First-principles data

DFT (PBEsol) gives hexagonal Hf6ReGa2 [P-62m] an electronic DOS in a window of about ±0.2 eV centered on the Fermi energy of 1.011 states/eV per atom.